First-principles data

| Formula | Space group | Method | Calculated minimum vertical gap between the valence and conduction bands [eV] |
|---|---|---|---|
| Rb2In2TeS3 | C2/c | HSE06 | 2.67 |